Relaxed structures from a DFT study of W(CH3)6 adsorbed on Si-terminated tetragonal WSi2(112) precovered with 4.8 I per nm²

They can include metastable forms and reference structures, such as a clean host or a free molecule. Learned potentials proposed many of the starting structures, and made any amorphous part.

A slab (C6H18I6Si60W25), relaxed in rev-vdW-DF2 with the first 48 atoms held:
115
Lattice="12.8777 0 0 -3.2607 9.6582 0 0 0 30" pbc="T T F"
Si 3.079 3.092 6
Si 9.518 3.092 6
Si -0.154 6.311 6
Si 6.285 6.311 6
Si 3.051 9.531 6
Si 9.49 9.531 6
Si 5.51 2.3 6.67
Si 11.949 2.3 6.67
Si 2.276 5.519 6.67
Si 8.715 5.519 6.67
Si -0.957 8.739 6.67
Si 5.482 8.739 6.67
W 1.479 1.485 7.322
W 7.918 1.485 7.322
W 4.685 4.705 7.322
W 11.124 4.705 7.322
W 1.451 7.924 7.322
W 7.89 7.924 7.322
Si 3.887 0.671 7.973
Si 10.326 0.671 7.973
Si 0.654 3.89 7.973
Si 7.093 3.89 7.973
Si 3.86 7.109 7.973
Si 10.299 7.109 7.973
Si 3.085 3.098 8.643
Si 9.524 3.098 8.643
Si -0.148 6.317 8.643
Si 6.29 6.317 8.643
Si 3.057 9.537 8.643
Si 9.496 9.537 8.643
W 5.493 2.283 9.294
W 11.932 2.283 9.294
W 2.26 5.503 9.294
W 8.699 5.503 9.294
W -0.973 8.722 9.294
W 5.465 8.722 9.294
Si 1.462 1.468 9.946
Si 7.901 1.468 9.946
Si 4.668 4.688 9.946
Si 11.107 4.688 9.946
Si 1.435 7.907 9.946
Si 7.874 7.907 9.946
Si 3.893 0.676 10.616
Si 10.332 0.676 10.616
Si 0.66 3.896 10.616
Si 7.099 3.896 10.616
Si 3.866 7.115 10.616
Si 10.304 7.115 10.616
W 3.083 3.097 11.257
W 9.522 3.097 11.256
W -0.151 6.317 11.257
W 6.288 6.317 11.257
W 3.055 9.536 11.257
W 9.494 9.536 11.257
Si 5.508 2.302 11.88
Si 11.948 2.302 11.88
Si 2.276 5.521 11.88
Si 8.715 5.521 11.878
Si -0.957 8.741 11.88
Si 5.482 8.74 11.878
Si 1.455 1.463 12.794
Si 7.893 1.463 12.793
Si 4.66 4.683 12.795
Si 11.099 4.682 12.794
Si 1.427 7.902 12.793
Si 7.865 7.902 12.795
W 3.908 0.693 13.146
W 10.347 0.694 13.143
W 0.674 3.913 13.146
W 7.114 3.912 13.144
W 3.88 7.132 13.145
W 10.319 7.133 13.144
Si 3.045 3.06 13.876
Si 9.484 3.059 13.875
Si -0.189 6.28 13.875
Si 6.25 6.28 13.877
Si 3.016 9.5 13.875
Si 9.456 9.499 13.875
Si 11.997 2.348 14.495
Si 5.555 2.352 14.493
Si 2.318 5.574 14.491
Si 8.765 5.566 14.483
Si -0.91 8.788 14.494
Si 5.518 8.8 14.485
I 11.993 2.35 16.982
I 5.584 2.375 16.98
I 2.341 5.585 16.976
I 8.809 5.551 16.971
I -0.917 8.789 16.982
I 5.545 8.831 16.971
H 5.562 5.494 18.684
H 7.896 7.735 19.272
H 7.287 4.048 19.368
H 4.782 6.8 19.622
C 5.239 5.793 19.691
H 4.463 5.09 20.035
H 9.347 6.04 20.078
H 6.616 8.508 20.25
C 7.52 7.868 20.299
C 7.039 3.979 20.443
H 6.071 3.458 20.532
H 7.81 3.381 20.941
H 8.284 8.396 20.886
C 8.959 5.765 21.074
W 6.79 6.048 21.119
H 9.337 4.772 21.339
H 9.357 6.498 21.799
H 4.956 7.699 21.999
C 5.573 6.991 22.585
H 8.011 4.17 22.89
C 7.217 4.922 22.945
H 6.269 4.414 23.197
H 4.904 6.336 23.159
H 6.18 7.578 23.293
H 7.448 5.627 23.761

A slab (C6H18I6Si60W25), relaxed in rev-vdW-DF2 with the first 48 atoms held:
115
Lattice="12.8777 0 0 -3.2607 9.6582 0 0 0 30" pbc="T T F"
Si 3.079 3.092 6
Si 9.518 3.092 6
Si -0.154 6.311 6
Si 6.285 6.311 6
Si 3.051 9.531 6
Si 9.49 9.531 6
Si 5.51 2.3 6.67
Si 11.949 2.3 6.67
Si 2.276 5.519 6.67
Si 8.715 5.519 6.67
Si -0.957 8.739 6.67
Si 5.482 8.739 6.67
W 1.479 1.485 7.322
W 7.918 1.485 7.322
W 4.685 4.705 7.322
W 11.124 4.705 7.322
W 1.451 7.924 7.322
W 7.89 7.924 7.322
Si 3.887 0.671 7.973
Si 10.326 0.671 7.973
Si 0.654 3.89 7.973
Si 7.093 3.89 7.973
Si 3.86 7.109 7.973
Si 10.299 7.109 7.973
Si 3.085 3.098 8.643
Si 9.524 3.098 8.643
Si -0.148 6.317 8.643
Si 6.29 6.317 8.643
Si 3.057 9.537 8.643
Si 9.496 9.537 8.643
W 5.493 2.283 9.294
W 11.932 2.283 9.294
W 2.26 5.503 9.294
W 8.699 5.503 9.294
W -0.973 8.722 9.294
W 5.465 8.722 9.294
Si 1.462 1.468 9.946
Si 7.901 1.468 9.946
Si 4.668 4.688 9.946
Si 11.107 4.688 9.946
Si 1.435 7.907 9.946
Si 7.874 7.907 9.946
Si 3.893 0.676 10.616
Si 10.332 0.676 10.616
Si 0.66 3.896 10.616
Si 7.099 3.896 10.616
Si 3.866 7.115 10.616
Si 10.304 7.115 10.616
W 3.082 3.097 11.256
W 9.521 3.097 11.256
W -0.15 6.316 11.257
W 6.288 6.317 11.257
W 3.055 9.536 11.256
W 9.494 9.536 11.257
Si 5.509 2.302 11.878
Si 11.948 2.302 11.88
Si 2.276 5.521 11.88
Si 8.715 5.521 11.878
Si -0.958 8.741 11.88
Si 5.482 8.74 11.88
Si 1.454 1.463 12.794
Si 7.893 1.463 12.792
Si 4.66 4.683 12.794
Si 11.099 4.682 12.795
Si 1.427 7.902 12.793
Si 7.866 7.902 12.795
W 3.908 0.693 13.144
W 10.347 0.694 13.145
W 0.675 3.912 13.146
W 7.114 3.913 13.145
W 3.88 7.132 13.146
W 10.32 7.132 13.145
Si 3.044 3.059 13.875
Si 9.483 3.06 13.875
Si -0.188 6.28 13.876
Si 6.249 6.28 13.877
Si 3.016 9.499 13.874
Si 9.456 9.499 13.876
Si 5.556 2.35 14.486
Si 11.992 2.353 14.494
Si 2.322 5.571 14.494
Si 8.76 5.572 14.486
Si -0.909 8.789 14.493
Si 5.519 8.8 14.493
I 5.54 2.313 16.974
I 11.988 2.363 16.982
I 2.355 5.54 16.98
I 8.77 5.562 16.974
I -0.899 8.792 16.98
I 5.517 8.801 16.98
H 5.489 5.622 18.725
H 7.72 3.288 19.29
H 4.057 3.856 19.317
C 5.768 5.914 19.748
H 6.775 6.375 19.712
H 6.051 1.782 20.041
H 5.057 6.677 20.103
C 7.838 3.627 20.332
H 8.477 4.532 20.325
C 3.95 4.077 20.395
H 3.419 5.039 20.491
H 8.357 2.841 20.899
H 3.342 3.289 20.854
C 5.734 2.152 21.03
W 5.996 4.322 21.136
H 4.736 1.76 21.253
H 6.444 1.75 21.777
H 7.61 6.138 22.113
C 6.892 5.499 22.662
H 4.079 3.038 22.819
C 4.822 3.837 22.916
H 4.298 4.774 23.174
H 6.218 6.147 23.238
H 7.464 4.874 23.365
H 5.503 3.591 23.747

A slab (C6H18I6Si60W25), relaxed in rev-vdW-DF2 with the first 48 atoms held:
115
Lattice="12.8777 0 0 -3.2607 9.6582 0 0 0 30" pbc="T T F"
Si 3.079 3.092 6
Si 9.518 3.092 6
Si -0.154 6.311 6
Si 6.285 6.311 6
Si 3.051 9.531 6
Si 9.49 9.531 6
Si 5.51 2.3 6.67
Si 11.949 2.3 6.67
Si 2.276 5.519 6.67
Si 8.715 5.519 6.67
Si -0.957 8.739 6.67
Si 5.482 8.739 6.67
W 1.479 1.485 7.322
W 7.918 1.485 7.322
W 4.685 4.705 7.322
W 11.124 4.705 7.322
W 1.451 7.924 7.322
W 7.89 7.924 7.322
Si 3.887 0.671 7.973
Si 10.326 0.671 7.973
Si 0.654 3.89 7.973
Si 7.093 3.89 7.973
Si 3.86 7.109 7.973
Si 10.299 7.109 7.973
Si 3.085 3.098 8.643
Si 9.524 3.098 8.643
Si -0.148 6.317 8.643
Si 6.29 6.317 8.643
Si 3.057 9.537 8.643
Si 9.496 9.537 8.643
W 5.493 2.283 9.294
W 11.932 2.283 9.294
W 2.26 5.503 9.294
W 8.699 5.503 9.294
W -0.973 8.722 9.294
W 5.465 8.722 9.294
Si 1.462 1.468 9.946
Si 7.901 1.468 9.946
Si 4.668 4.688 9.946
Si 11.107 4.688 9.946
Si 1.435 7.907 9.946
Si 7.874 7.907 9.946
Si 3.893 0.676 10.616
Si 10.332 0.676 10.616
Si 0.66 3.896 10.616
Si 7.099 3.896 10.616
Si 3.866 7.115 10.616
Si 10.304 7.115 10.616
W 3.083 3.097 11.257
W 9.521 3.097 11.257
W -0.15 6.317 11.257
W 6.288 6.316 11.256
W 3.055 9.536 11.257
W 9.494 9.536 11.256
Si 5.509 2.302 11.88
Si 11.947 2.302 11.88
Si 2.275 5.521 11.879
Si 8.714 5.521 11.88
Si -0.957 8.741 11.878
Si 5.481 8.741 11.88
Si 1.454 1.463 12.793
Si 7.894 1.463 12.794
Si 4.661 4.682 12.793
Si 11.099 4.682 12.795
Si 1.428 7.902 12.794
Si 7.866 7.901 12.793
W 3.908 0.694 13.144
W 10.347 0.693 13.145
W 0.675 3.912 13.146
W 7.113 3.913 13.146
W 3.881 7.132 13.145
W 10.319 7.132 13.144
Si 3.047 3.059 13.876
Si 9.485 3.058 13.876
Si -0.188 6.278 13.877
Si 6.251 6.279 13.875
Si 3.019 9.498 13.876
Si 9.457 9.497 13.874
Si 5.561 2.344 14.494
Si 12.004 2.34 14.492
Si 2.331 5.561 14.488
Si 8.765 5.566 14.491
Si -0.909 8.788 14.485
Si 5.535 8.783 14.494
I 5.558 2.342 16.982
I 12.01 2.357 16.978
I 2.338 5.601 16.976
I 8.774 5.6 16.976
I -0.931 8.833 16.973
I 5.542 8.787 16.98
H -1.108 5.646 18.648
H 10.33 7.374 19.347
H 1.133 7.952 19.36
H 0.173 4.831 19.59
C -0.833 5.291 19.652
H 11.332 4.509 19.957
H -0.578 9.382 20.163
H 1.872 6.629 20.305
H 9.696 6.119 20.447
C 10.226 7.086 20.409
C 1.24 7.536 20.375
H 9.619 7.843 20.917
H 1.762 8.273 21.002
W -0.604 6.796 21.131
C -0.871 8.969 21.143
H -1.867 9.345 21.403
H -0.148 9.342 21.891
H 1.007 4.921 21.993
C 0.292 5.527 22.581
C -1.774 7.176 22.939
H -2.515 7.98 22.892
H -0.382 4.848 23.119
H 10.579 6.225 23.141
H 0.867 6.107 23.32
H -1.091 7.368 23.783

A slab (C6H18I6Si60W25), relaxed in rev-vdW-DF2 with the first 48 atoms held:
115
Lattice="12.8777 0 0 -3.2607 9.6582 0 0 0 30" pbc="T T F"
Si 3.079 3.092 6
Si 9.518 3.092 6
Si -0.154 6.311 6
Si 6.285 6.311 6
Si 3.051 9.531 6
Si 9.49 9.531 6
Si 5.51 2.3 6.67
Si 11.949 2.3 6.67
Si 2.276 5.519 6.67
Si 8.715 5.519 6.67
Si -0.957 8.739 6.67
Si 5.482 8.739 6.67
W 1.479 1.485 7.322
W 7.918 1.485 7.322
W 4.685 4.705 7.322
W 11.124 4.705 7.322
W 1.451 7.924 7.322
W 7.89 7.924 7.322
Si 3.887 0.671 7.973
Si 10.326 0.671 7.973
Si 0.654 3.89 7.973
Si 7.093 3.89 7.973
Si 3.86 7.109 7.973
Si 10.299 7.109 7.973
Si 3.085 3.098 8.643
Si 9.524 3.098 8.643
Si -0.148 6.317 8.643
Si 6.29 6.317 8.643
Si 3.057 9.537 8.643
Si 9.496 9.537 8.643
W 5.493 2.283 9.294
W 11.932 2.283 9.294
W 2.26 5.503 9.294
W 8.699 5.503 9.294
W -0.973 8.722 9.294
W 5.465 8.722 9.294
Si 1.462 1.468 9.946
Si 7.901 1.468 9.946
Si 4.668 4.688 9.946
Si 11.107 4.688 9.946
Si 1.435 7.907 9.946
Si 7.874 7.907 9.946
Si 3.893 0.676 10.616
Si 10.332 0.676 10.616
Si 0.66 3.896 10.616
Si 7.099 3.896 10.616
Si 3.866 7.115 10.616
Si 10.304 7.115 10.616
W 3.082 3.097 11.257
W 9.521 3.097 11.257
W -0.151 6.316 11.257
W 6.288 6.316 11.256
W 3.055 9.536 11.257
W 9.494 9.536 11.257
Si 5.509 2.301 11.879
Si 11.948 2.302 11.88
Si 2.275 5.521 11.88
Si 8.715 5.521 11.88
Si -0.958 8.74 11.88
Si 5.481 8.741 11.878
Si 1.455 1.462 12.793
Si 7.893 1.463 12.795
Si 4.66 4.682 12.793
Si 11.099 4.682 12.794
Si 1.427 7.901 12.796
Si 7.866 7.901 12.794
W 3.908 0.693 13.145
W 10.347 0.694 13.144
W 0.675 3.912 13.146
W 7.113 3.913 13.144
W 3.881 7.131 13.144
W 10.319 7.132 13.146
Si 3.044 3.059 13.875
Si 9.484 3.059 13.875
Si -0.188 6.278 13.876
Si 6.251 6.277 13.875
Si 3.017 9.498 13.877
Si 9.456 9.498 13.875
Si 11.998 2.346 14.494
Si 5.551 2.354 14.487
Si 2.328 5.564 14.492
Si 8.766 5.564 14.495
Si -0.911 8.789 14.491
Si 5.535 8.782 14.484
I 11.992 2.347 16.982
I 5.575 2.367 16.975
I 2.362 5.574 16.978
I 8.758 5.566 16.982
I -0.891 8.794 16.976
I 5.578 8.767 16.972
H 2.358 8.546 18.678
H 7.824 1.218 19.292
H 4.141 7.169 19.361
H 4.773 0.148 19.621
C 2.013 8.82 19.686
H 1.266 8.08 20.015
H 6.102 9.26 20.101
C 7.447 1.33 20.322
H 6.515 1.928 20.28
C 3.89 7.081 20.434
H 2.945 6.517 20.515
H 8.19 1.888 20.908
H 4.684 6.514 20.932
C 5.722 8.952 21.09
W 3.542 9.129 21.127
H 6.146 7.974 21.344
H 9.341 0.034 21.827
H 4.882 1.017 22.013
C 5.534 0.338 22.596
H 4.848 7.298 22.886
C 4.018 8.01 22.945
H 3.096 7.455 23.192
H 1.638 9.303 23.162
H 6.107 0.951 23.31
H 4.214 8.72 23.765

A slab (C6H18I6Si60W25), relaxed in rev-vdW-DF2 with the first 48 atoms held:
115
Lattice="12.8777 0 0 -3.2607 9.6582 0 0 0 30" pbc="T T F"
Si 3.079 3.092 6
Si 9.518 3.092 6
Si -0.154 6.311 6
Si 6.285 6.311 6
Si 3.051 9.531 6
Si 9.49 9.531 6
Si 5.51 2.3 6.67
Si 11.949 2.3 6.67
Si 2.276 5.519 6.67
Si 8.715 5.519 6.67
Si -0.957 8.739 6.67
Si 5.482 8.739 6.67
W 1.479 1.485 7.322
W 7.918 1.485 7.322
W 4.685 4.705 7.322
W 11.124 4.705 7.322
W 1.451 7.924 7.322
W 7.89 7.924 7.322
Si 3.887 0.671 7.973
Si 10.326 0.671 7.973
Si 0.654 3.89 7.973
Si 7.093 3.89 7.973
Si 3.86 7.109 7.973
Si 10.299 7.109 7.973
Si 3.085 3.098 8.643
Si 9.524 3.098 8.643
Si -0.148 6.317 8.643
Si 6.29 6.317 8.643
Si 3.057 9.537 8.643
Si 9.496 9.537 8.643
W 5.493 2.283 9.294
W 11.932 2.283 9.294
W 2.26 5.503 9.294
W 8.699 5.503 9.294
W -0.973 8.722 9.294
W 5.465 8.722 9.294
Si 1.462 1.468 9.946
Si 7.901 1.468 9.946
Si 4.668 4.688 9.946
Si 11.107 4.688 9.946
Si 1.435 7.907 9.946
Si 7.874 7.907 9.946
Si 3.893 0.676 10.616
Si 10.332 0.676 10.616
Si 0.66 3.896 10.616
Si 7.099 3.896 10.616
Si 3.866 7.115 10.616
Si 10.304 7.115 10.616
W 3.082 3.097 11.256
W 9.521 3.097 11.256
W -0.151 6.316 11.257
W 6.288 6.317 11.257
W 3.055 9.536 11.256
W 9.494 9.536 11.257
Si 5.509 2.302 11.878
Si 11.948 2.302 11.88
Si 2.276 5.521 11.88
Si 8.715 5.521 11.879
Si -0.958 8.741 11.88
Si 5.482 8.74 11.88
Si 1.454 1.463 12.794
Si 7.894 1.463 12.791
Si 4.66 4.683 12.794
Si 11.099 4.682 12.795
Si 1.427 7.902 12.793
Si 7.866 7.902 12.795
W 3.908 0.693 13.144
W 10.347 0.693 13.146
W 0.675 3.912 13.145
W 7.114 3.912 13.145
W 3.88 7.132 13.146
W 10.32 7.132 13.145
Si 3.045 3.059 13.875
Si 9.484 3.06 13.875
Si -0.188 6.279 13.876
Si 6.25 6.28 13.877
Si 3.017 9.498 13.874
Si 9.456 9.499 13.876
Si 5.56 2.345 14.485
Si 11.993 2.352 14.494
Si 2.322 5.57 14.493
Si 8.761 5.571 14.487
Si -0.908 8.787 14.493
Si 5.522 8.797 14.493
I 5.543 2.305 16.973
I 11.992 2.359 16.981
I 2.347 5.539 16.98
I 8.766 5.555 16.976
I -0.899 8.79 16.98
I 5.518 8.795 16.981
H 5.42 5.527 18.696
H 7.69 3.283 19.312
H 3.99 3.768 19.309
C 5.667 5.848 19.718
H 6.662 6.337 19.694
H 4.927 6.598 20.041
H 6.041 1.743 20.055
H 8.402 4.551 20.349
C 7.787 3.63 20.354
C 3.883 3.985 20.387
H 3.33 4.935 20.486
H 3.294 3.184 20.847
H 8.318 2.861 20.932
C 5.713 2.108 21.043
W 5.919 4.285 21.133
H 4.723 1.693 21.264
H 6.429 1.726 21.792
H 7.478 6.152 22.104
C 6.769 5.504 22.653
H 4.025 2.965 22.815
C 4.748 3.782 22.911
H 4.201 4.707 23.167
H 6.07 6.144 23.208
H 7.346 4.906 23.376
H 5.434 3.556 23.744
